Calculated properties

Formula  Space group  Case  Theory  Remark  Result
fluorinated monoclinic HfO2(-111), with 18.3 F per nm²  -  C atom (bonded to H and 2 C; one of 5 alike) of intact adsorbed aniline, coverage 0.76 per nm²  r2SCAN ΔSCF on r2SCAN+rVV10 geometries  not checked against measurements; the surface is metastable, as it has a lower form; a bond of the surface opens  C 1s binding energy shift referenced to the C bonded to H and 2 C in gas-phase C6H5NH2, average of 5 such atoms 0.85 eV; initial-state part of the C 1s shift (relative to C bonded to H and 2 C in gaseous aniline, a mean over 5 such atoms) 1.83 eV; final-state (screening) part of the C 1s shift (relative to C bonded to H and 2 C in gaseous aniline, a mean over 5 such atoms) -0.98 eV
bare Mo(110)  -  C atom (in C8H20N2Si; bonded to H, N and C, and to 3 Mo of the surface) of reacted SiH2(NEt2)2 (split into C8H21N2Si (on Mo) and H (on Mo)), coverage 0.65 per nm²  r2SCAN ΔSCF on r2SCAN+rVV10 geometries  not checked against measurements; other products may be lower  core-level C 1s binding-energy shift (relative to C bonded to 2 H, N and C in gaseous SiH2(NEt2)2, after adding the adsorbate-free surface's work function) -1.31 eV; initial-state part of the C 1s shift (relative to C bonded to 2 H, N and C in gaseous SiH2(NEt2)2, after adding the adsorbate-free surface's work function) 2.15 eV; final-state (screening) part of the C 1s shift (relative to C bonded to 2 H, N and C in gaseous SiH2(NEt2)2, after adding the adsorbate-free surface's work function) -3.46 eV
SiO2 on 4H-SiC(11-20)  -  C atom (bonded to 3 Si at 1.77 to 1.78 Å; 2.1 Å from the defect's centre; 5.1 Å into the 4H-SiC from the interface) at a Si vacancy (charge -3; spin moment 1 μB; 6.8 Å into the 4H-SiC from the interface) in a stack  HSE06 ΔSCF  atoms' shifts narrowly missed their lab check; one small model of the interface; the mean of any spin-split line  C 1s core-level shift (CLS) referenced to the average binding energy inside the 4H-SiC with the defect absent -3.14 eV
beta-Si3N4 (0001) (clean surface)  -  C atom (in C5HF6O2; bonded to O and 2 C, and to N of the surface; one of 2 alike) of reacted hexafluoroacetylacetone (enol) (split into C5HF6O2 (on N and Si) and H (on N)), adsorption density 0.67 nm⁻²  HSE06 ΔSCF on r2SCAN+rVV10 geometries  not checked against measurements; the surface is metastable, as it has a lower form; other products may be lower  core-level C 1s binding-energy shift (relative to C bonded to O and 2 C in gaseous Hhfac, a mean over 2 such atoms) -0.76 eV
dried amorphous SiO2, with strained, exposed Si and 1.4 free OH per nm²  -  C atom (bonded to 3 H and C; 1.1 Å above the adsorbate-free surface's top heavy atom; one of 2 alike) of intact adsorbed SiH2(NEt2)2, coverage 0.69 per nm²  PBEsol ΔSCF on r2SCAN+rVV10 geometries  not checked against measurements; one small patch, and a learned potential made the glass; the surface is metastable, as it has a lower form; at best metastable, as a reacted form is lower  C 1s core-level shift (CLS) relative to C bonded to 3 H and C in gas-phase SiH2(NEt2)2 0.43 eV
hydroxylated (1-102)-oriented α-Al2O3 slab with 4.1 singly coordinated and 4.1 bridging OH groups per nm²  -  C atom (bonded to H and 2 C) of intact adsorbed acetylacetone (enol), adsorption density 0.82 nm⁻²  PBEsol ΔSCF on r2SCAN+rVV10 geometries  not checked against measurements; at best metastable, as a reacted form is lower  C 1s binding energy shift relative to C bonded to H and 2 C in gas-phase acetylacetone -0.40 eV
Ru(0001), with a quarter layer of O in hcp hollows (2×2)  -  C atom (bonded to 2 H and 2 F) of intact adsorbed CH2F2, coverage 0.99 per nm²  r2SCAN ΔSCF on r2SCAN+rVV10 geometries  not checked against measurements  work-function-corrected C 1s BE shift (adsorbate-free surface Φ added) relative to C coordinated by 2 H and 2 F in gas-phase CH2F2 -1.85 eV; C 1s initial-state CLS (vs. C bonded to 2 H and 2 F in gas-phase CH2F2, adsorbate-free surface work function added) 0.71 eV; final-state (screening) part of the C 1s shift (relative to C bonded to 2 H and 2 F in gaseous CH2F2, after adding the adsorbate-free surface's work function) -2.56 eV
pristine tungsten (110) substrate  -  C atom (bonded to H and 2 C, and to 3 W of the surface) of intact adsorbed Ru(EtCp)2, adsorption density 0.88 nm⁻²  RPBE ΔSCF on r2SCAN+rVV10 geometries  not checked against measurements; partly dissociated, with a bond stretched by over 18%  C 1s core-level shift (CLS), vacuum-aligned by adding the adsorbate-free surface's work function, referenced to C bonded to H, 2 C and Ru in an isolated Ru(EtCp)2 molecule (heavy-neighbour distances 1.43, 1.43 and 2.18 Å) -0.49 eV
4H-silicon carbide  P6_3mc  germanium at the silicon position complexed with fluorine at the carbon position (Ge_{Si}–F_{C}), 4H polytype, charge +1, on the C site with 4 Si at 1.89 Å and the Si site with 4 C at 1.89 to 1.90 Å, atom: C with 3 Si at 1.88 to 1.91 Å and 1 Ge at 2.05 Å, 2.0 Å from the defect  HSE06 ΔSCF on r2SCAN geometries  such values missed their lab check  C 1s core-level shift relative to the same site in the perfect crystal 0.50 eV; C 1s core-level shift with respect to the site-averaged pristine bulk value 0.53 eV
H/Si(111) (1 ML, one H on each top Si)  -  C atom (in C3H7O; bonded to 3 H and C; one of 2 alike) of reacted acetone (turned into C3H7O (with H from the slab, on Si)), adsorption density 0.87 nm⁻²  HSE06 ΔSCF on r2SCAN+rVV10 geometries  not checked against measurements; other products may be lower  core-level C 1s binding-energy shift relative to C bonded to 3 H and C in gaseous acetone -1.70 eV
clean (-111) face of ZrO2 in the monoclinic phase  -  C atom (in C4H12HfN2; bonded to 3 H and N; one of 4 alike) of the adsorbed product of the step Hf(NMe2)3* → Hf(NMe2)2* + NMe2* (earlier: Hf(NMe2)4 dissociates at its bond to NMe2), adsorption density 0.75 nm⁻²  r2SCAN ΔSCF on r2SCAN+rVV10 geometries  not checked against measurements; the product may have lower forms  C 1s core-level shift (CLS) vs. C bonded to 3 H and N in gas-phase TDMAH, averaged over 8 such atoms -0.05 eV; ground-state (initial-state) contribution to the C 1s binding-energy shift relative to C bonded to 3 H and N in gaseous Hf(NMe2)4, averaged over 8 such atoms 1.18 eV; final-state relaxation contribution to the C 1s BE shift with respect to C bonded to 3 H and N in the gas-phase tetrakis(dimethylamido)hafnium molecule, averaged over 8 such atoms -1.23 eV